DFT results

With DFT (PBEsol), we obtain for an ultrathin sheet of AlFeP2S6 (+2.4% uniaxial strain along a shortest lattice vector, other dimensions held) an ionization potential of 4.51 eV.
Calculations on MgZnO2 (R-3m) with LDA (VWN) (remark: doubtful: it includes the strain energy of another functional's geometry) yield an energy relative to the C2/m structure of 4.03 meV/atom.